Relaxed structures from a DFT study of Hf on La's site next to Zr on La's site in La2O3 (P-3m1); on the O site with 4 La at 2.37 to 2.45 Å

They can include metastable forms, forms that only their symmetry keeps from distorting, and reference structures, such as a clean host or a free molecule. Many lattices were held, and may come from another functional. Learned potentials proposed many of the starting structures, and made any amorphous part.

A supercell with the defect (1 Hf, 46 La, 72 O and 1 Zr atoms, charge +2), relaxed in r2SCAN:
120
Lattice="0 13.6321 0 11.8057 -6.816 0 0 -6.816 -12.254" pbc="T T T"
O 7.834 -6.834 -12.217
O 7.907 -0.017 -12.218
O 0.075 0.144 -12.245
O 3.86 0.145 -12.244
La 9.886 -7.952 -10.802
La 7.805 -4.642 -10.77
La 5.856 -1.135 -10.801
La 7.936 2.176 -10.77
La 5.996 -8.023 -10.741
La 0.066 -4.54 -10.676
La 3.868 -4.541 -10.675
La 11.762 -4.507 -10.742
La 9.745 -1.208 -10.741
La 1.969 -0.938 -10.738
La 3.981 2.311 -10.743
La 1.969 5.718 -10.692
O 7.931 -9.171 -10.202
O 7.809 -2.356 -10.204
O 0.081 -2.243 -10.154
O 3.855 -2.244 -10.154
O 5.804 -5.743 -10.101
O 9.808 -5.682 -10.136
O 11.78 -2.219 -10.103
O 5.933 1.136 -10.136
O 9.936 1.074 -10.1
O 1.968 1.28 -10.083
O 3.962 4.598 -10.103
O 1.969 -5.693 -9.883
O 9.81 -7.991 -8.432
O 5.931 -1.174 -8.431
O 5.986 -7.996 -8.33
O 7.77 -4.58 -8.33
O 11.778 -4.54 -8.265
O 9.756 -1.182 -8.33
O 1.968 -0.992 -8.326
O 7.972 2.237 -8.33
O 3.965 2.277 -8.264
O 1.969 5.647 -8.23
O 0.038 -4.494 -8.118
O 3.899 -4.493 -8.117
La 9.781 -5.719 -7.664
La 7.821 -2.324 -7.659
La 5.96 1.097 -7.664
La 7.92 4.492 -7.659
La 5.86 -5.737 -7.63
La 11.762 -2.273 -7.636
La 0.007 -2.151 -7.626
La 3.929 -2.151 -7.627
La 9.882 1.078 -7.63
La 1.969 1.215 -7.592
La 3.983 4.543 -7.635
La 1.969 7.867 -7.558
O 11.372 -6.874 -6.23
O 4.368 -0.057 -6.23
O 7.885 -6.846 -6.078
O 9.769 -3.43 -6.112
O 11.738 -0.102 -6.149
O 7.858 -0.031 -6.08
O 1.968 3.439 -6.097
O 5.971 3.387 -6.112
O 4.002 6.714 -6.149
O 5.895 -3.313 -6.004
O 9.849 3.503 -6.006
O 1.968 -2.828 -5.92
O 1.968 0.681 -4.922
La 0.022 2.157 -4.715
La 3.914 2.157 -4.715
La 9.816 -7.919 -4.612
La 3.972 -4.47 -4.622
La 7.88 -4.523 -4.582
La 9.843 -1.157 -4.59
La 5.926 -1.103 -4.612
La 7.862 2.294 -4.581
La 11.769 2.346 -4.622
La 1.969 5.605 -4.634
La 5.898 5.66 -4.589
Zr 1.968 -1.275 -4.451
O 1.968 7.974 -4.121
O 11.798 -2.381 -3.953
O 3.942 4.435 -3.952
O 9.858 -5.623 -3.885
O 7.884 -2.262 -3.87
O 0.175 -2.128 -3.914
O 3.761 -2.128 -3.915
O 5.884 1.192 -3.885
O 9.867 1.151 -3.945
O 7.857 4.554 -3.869
O 5.873 7.966 -3.946
O 1.968 -0.775 -2.354
O 0.377 2.026 -2.336
O 3.558 2.026 -2.336
O 1.968 5.637 -2.162
O 0.027 9.167 -2.24
O 3.909 9.167 -2.239
O 7.885 -4.554 -2.104
O 9.903 -1.159 -2.1
O 5.86 -1.12 -2.096
O 7.854 2.261 -2.103
O 5.839 5.657 -2.099
O 9.88 5.696 -2.095
La 0.028 4.392 -1.582
La 3.907 4.392 -1.582
La 1.968 7.955 -1.57
La 9.925 -5.651 -1.529
La 7.854 -2.257 -1.492
La 3.867 -2.203 -1.488
La 5.811 1.165 -1.528
La 9.876 1.163 -1.513
La 7.885 4.555 -1.49
La 5.865 7.978 -1.513
La 0.066 11.429 -1.488
Hf 1.967 1.11 -1.302
O 10.071 -3.544 -0.115
O 0.412 0.189 -0.118
O 3.523 0.188 -0.118
O 1.968 2.901 -0.127
O 5.671 3.272 -0.117
O 1.968 10.42 -0.134
O 9.91 3.423 -0.032
O 5.83 10.239 -0.031
